| crystal | space group | method | lowest Γ-point phonon frequency excluding acoustic modes (imaginary reported as negative) [1/cm] |
|---|---|---|---|
| Ta5Rh | #65 | PET-OMAD-S (machine-learned potential) | 89.52 |
| Sr2ScInTe4 | P2/m | PBEsol | 38.72 |
| lutetium dodecaboride | #225 | PET-OMat-S (machine-learned potential) | 133.5 |
| GaAlAs2 | #115 | PBEsol | 69.13 |